[r2SCAN+SOC] AuSbTl (Pna2_1), r2SCAN-relaxed structure, c < a < b (remark: without dispersion, so weakly bound layers or chains may lie too far apart): mean Fermi velocity vF = 4.81 ×10⁵ m/s
[DFT (PBEsol)] Ga3Re (P4_2/mnm), at the r2SCAN equilibrium geometry: mean Fermi velocity vF = 2.26 ×10⁵ m/s